Computed values

Crystal	Symmetry	System	lab value	Method	Result
Y3Se2S	Immm	(010) facet	-	r2SCAN+rVV10	vacuum work function 2.59 eV
V2CeCaO8	I-4m2	-	-	HSE06	calculated smallest valence-to-conduction band separation at the same k-point 3.35 eV; density 4.18 g/cm3; E_compound − E_competing phases -29 meV atom⁻¹
AuSb	Fm-3m	(311) facet	-	r2SCAN+rVV10	vacuum work function 4.66 eV
Ag2BeSnTe4	I-4	-	-	HSE06	average volume per atom 30.3 Å³ per atom
BiScB2O6	R-3	-	-	r2SCAN+rVV10	lattice thermal conductivity along the a axis at 300 K from the Boltzmann transport equation with r2SCAN 5.26 W m⁻¹ K⁻¹; b-axis lattice thermal conductivity at 300 K from the Boltzmann transport equation with r2SCAN 5.26 W m⁻¹ K⁻¹; r2SCAN BTE lattice thermal conductivity along c at 300 K 4.06 W m⁻¹ K⁻¹; cutoff MFP giving half of the total lattice thermal conductivity at 300 K by the BTE with the r2SCAN meta-GGA 16.6 nm; average LTC at 300 K excluding isotope scattering, from r2SCAN Boltzmann transport calculations 4.93 W m⁻¹ K⁻¹; four-phonon scattering rate of heat-carrying phonons normalized to their total rate at 300 K (Boltzmann equation, r2SCAN functional) 7.4 %
In6Se7	P21/m	-	-	r2SCAN, without spin-orbit coupling, over all directions	CBM effective mass 0.35 m_0
CuAu-I ordered GaInAs2	-	-	In0.5Ga0.5As (alloy, F-43m): thermal conductivity = 0.05 W/(cm K) (polycrystal, lattice part, minimum of the alloy series)	r2SCAN	lattice thermal conductivity along the a axis at 300 K from the Boltzmann transport equation with r2SCAN 22.15 W m⁻¹ K⁻¹; b-axis lattice thermal conductivity at 300 K from the Boltzmann transport equation with r2SCAN 22.15 W m⁻¹ K⁻¹; r2SCAN BTE lattice thermal conductivity along c at 300 K 19.31 W m⁻¹ K⁻¹; cutoff MFP giving half of the total lattice thermal conductivity at 300 K by the BTE with the r2SCAN meta-GGA 235.5 nm; average LTC at 300 K excluding isotope scattering, from r2SCAN Boltzmann transport calculations 21.31 W m⁻¹ K⁻¹; four-phonon scattering rate of heat-carrying phonons normalized to their total rate at 300 K (Boltzmann equation, r2SCAN functional) 11.1 %
ZnPtGe	Pnma	-	-	r2SCAN	density 11.62 g/cm3; E_compound − E_competing phases 87 meV atom⁻¹; cohesive energy 4.02 eV per atom; density of states at the Fermi level 0.23 per eV per atom
YBaKB6O12	R3	-	-	MPB, on r2SCAN with the gap of HSE06	short-wavelength limit of anomalous group-velocity dispersion in a waveguide 617 nm
GaCdAgTe3	Cm	-	-	G₀W₀@r2SCAN (with r2SCAN's spin-orbit coupling added)	calculated E_g^dir (G0W0+SOC) 0.73 eV; calculated G0W0+SOC direct–fundamental gap difference 0.00 eV
In4YCa3	P4/mmm	-	-	r2SCAN	net magnetic moment μ 0.00 μB/atom
MgS	F-43m	-	-	HSE06	calculated VBM–CBM gap 4.55 eV